First-principles data

Q: What does DFT (r2SCAN) give for a Zn atom (bonded to 4 O at 1.92 to 2.07 Å) in InGaZnO$_{4}$ in the amorphous phase (undefected host, quenched structure no. 3) (remark: such values missed their lab check; a learned potential made the glass)?
A: The quadrupole coupling C_Q of ⁶⁷Zn is -14.5 MHz and the field-gradient asymmetry η is 0.38.

Q: What does LAK on r2SCAN geometries give for a Zn atom (bonded to 4 O; 3.18 Å from the defect) at interstitial H (charge -1; as H on metal; nearest metals Zn at 1.6 Å, Zn at 1.9 Å, In at 2.7 Å, Zn at 2.9 Å and Zn at 2.9 Å) in amorphous indium zinc oxide with an atomic In:Zn ratio of 1:3 (remark: such values missed their lab check; a learned potential made the glass; usually not the lowest form at this charge; includes a lasting rearrangement of the glass)?
A: The quadrupole coupling C_Q of ⁶⁷Zn is 20.2 MHz.